DFT results

## LiCaCrF6 (P312)
r2SCAN+U results
calculated band gap: 4.21 eV

## K7(P6O18)(NO3)·H2O (P1, triclinic)
hybrid DFT (HSE06) results
calculated band gap: 5.82 eV